Cu adatom on freestanding 1H-MoS2 (monolayer, ε = 6% biaxial tension) with one S vacancy on each side, nearest to each other (at the relaxed adatom position) was studied in r²SCAN+rVV10 (remark: this method missed its lab check), where its distance from the sheet's mid-plane equals 1.58 Å. An In atom (neighbours O at 2.07, 2.10, 2.11, 2.12 and 2.20 Å; nearest metal Ga at 3.11 Å; 5.01 Å from the defect) at an O vacancy (charge +1; the missing O was bonded to 3 In; nearest metals In at 1.7 Å, In at 2.2 Å, In at 2.3 Å, Ga at 3.1 Å and Zn at 3.4 Å) in amorphous phase of In-Ga-Zn-O with 2:3:1 cation stoichiometry was studied in HSE06 on r²SCAN geometries (remark: a learned potential made the glass; this form is never the stable one in HSE06), where its integrated s spin density within the atom's PAW sphere equals 0.005 electrons, its n_p↑ − n_p↓ within the atomic PAW sphere equals 0.003 electrons and its d-orbital spin population in the atom's PAW sphere equals 0.001 electrons. Within ωB97M-V/SMD//B3LYP-D4 with no outer waters, the reaction of [Co(H2O)6]²⁺ with C2H4N4 in water to give [Co(C2H4N4)(H2O)5]²⁺ and H2O (ligand, in any protonation state: 3-amino-1,2,4-triazole) (remark: this method missed its lab check; the method's mean absolute error on like measurements is 8.1 log units) is found to have a log10 of the complex formation constant at 25 °C of 2.8 and a standard reaction Gibbs energy at 25 °C of -16.2 kJ/mol. The O–O complex (O_i–O_i) in bixbyite indium sesquioxide (ground-state configuration in each charge state) was studied in r²SCAN (remark: not checked against measurements), where its relaxation volume in charge state -2 with the Fermi level at the valence band maximum equals 17.5 Å³, its charge-state -2 relaxation volume, Fermi level pinned to the conduction band edge equals 6.7 Å³, its lower bound over defect orientations of the formation energy change per unit tensile biaxial strain in the (001) plane, charge -2, Fermi level at VBM equals -198 meV/%, its largest (most positive) strain derivative of the formation energy among defect orientations, (001) biaxial tension, charge state -2, Fermi level at the valence band maximum equals -159 meV/%, its lowest slope of formation energy vs. tensile strain among defect orientations, uniaxial stress along [110], charge -2, Fermi level at the valence band maximum equals -80 meV/% and its max ∂E_form/∂ε for [110] uniaxial stress, tension positive, maximum taken over orientations, charge state q = -2, ε_F = VBM equals -32 meV/%. Within harmonic transition-state theory on optB88-vdW//rev-vdW-DF2, PtCl(CO)* dissociation to Pt(CO)* + Cl* on Si-terminated PtSi(011) (cell axes ordered b < a < c) (remark: the same calculation in rev-vdW-DF2 missed its lab check on barriers) is found to have a log10 k_fwd (s⁻¹) at 200 °C of 11.8, a log10 k_fwd (s⁻¹) at 300 °C of 11.9, a log10 k_fwd (s⁻¹) at 400 °C of 11.9 and a log10 of the reverse rate coefficient in s⁻¹ per surface site at 300 °C, for unit coverages of the reacting species of 5.4. the HfF⁺ + NH2 + 2e⁻ channel in electron ionization of gas-phase HfF(NH2) was studied in CCSD(T)//ωB97X-D3(BJ) (remark: not checked against measurements; the spin-orbit correction may lower a closed shell slightly too much), where its thermochemical onset at 0 K equals 11.66 eV. Within transition-state theory with Eckart tunneling on ωB97M-V//ωB97X-D3(BJ) (ωB97X-V for some structures), the gas-phase reaction MoOF4 + Si(OH)3(Si(OH)3) → MoO(Si(OH)3)F3 + SiF(OH)3 (second reactant: a molecular model of an oxygen vacancy, which is an Si-Si bond; surface modeled: silica) (remark: not checked against measurements; another of the model's groups binds in the highest saddle, which may lie too low) is found to have a log10 of the high-pressure-limit rate constant (cm³ molecule⁻¹ s⁻¹) at 100 °C of -25.1, a log10 of the high-pressure-limit rate constant (cm³ molecule⁻¹ s⁻¹) at 200 °C of -23.3, a log10 of the high-pressure-limit rate constant (cm³ molecule⁻¹ s⁻¹) at 300 °C of -22.0 and a log10 of the high-pressure-limit rate constant (cm³ molecule⁻¹ s⁻¹) at 400 °C of -21.1. Within LAK on r²SCAN geometries, an O atom (bonded to 1 In, 1 Ga and 1 Zn; 3.77 Å from the defect) at interstitial H (charge -1; as a hydroxyl; nearest metals In at 2.6 Å, Zn at 2.7 Å, In at 2.7 Å, Ga at 3.0 Å and Ga at 3.1 Å) in low-density amorphous structure of InGaZnO4 at 4.75 grams per cubic centimetre (remark: such values missed their lab check; a learned potential made the glass; metals trap two of the electrons, and in HSE06 such forms are almost never as stable as charge +1) is found to have a C_Q(¹⁷O) of 3.75 MHz. Ta vacancy hopping in TaN (tantalum mononitride) (P-6m2, hexagonal) (self-diffusion, X-rich limits taken at the pure elements or where vacancies form spontaneously, without other compounds of the system) was studied in r²SCAN (remark: this method missed its lab check; diffusion in real samples may be far faster), where its E_a for diffusion, equilibrium c_v, Ta-rich equals 7.52 eV and its E_a for diffusion, equilibrium c_v, N-rich equals 4.87 eV. Within HSE06, an added F atom (bonded to 1 Si at 1.57 Å; 0.7 Å into the amorphous SiO2 from the interface) at a Si dangling bond (backed by three C) with added F (charge +2; at the interface) in a stack of SiO2 on 4H-SiC(11-20) (remark: one small model of the interface; includes a wider rearrangement of the stack) is found to have a ground-state intrinsic atomic orbital charge q_IAO of F of -0.50 e. Within HSE06-D3(BJ)//r²SCAN+rVV10 with a ωB97M-V cluster correction, the etch step (*O)3Si(CF3) + HF(g) → (*O)3SiF + CHF3(g) (HF replacing CF3) on α-cristobalite SiO2(101) at a single-silanol coverage of 4.9 groups/nm² (periodic slab with a lateral area of 1.63 nm²) (remark: r2SCAN+rVV10 missed its lab check on barriers) is found to have an E(TS) − E(adsorbed reactants) of 2.56 eV, a relative TS energy (separated reactants = 0) of 1.89 eV and a reverse barrier from the adsorbed products of 3.96 eV. A C atom (bonded to 3 H and C) of intact adsorbed BuSH on clean Rh(111) (adsorption density 1.01 nm⁻²) was studied in r²SCAN on r²SCAN+rVV10 geometries (remark: at best metastable, as a reacted form is lower), where its atoms-in-molecules (AIM) charge on C in the ground state equals -0.02 e, its Bader charge of C with the core hole (hole charge included) equals -1.12 e and its gain in QTAIM electron population of the adsorbate due to the core hole (exaggerates the charge transfer) equals 0.38.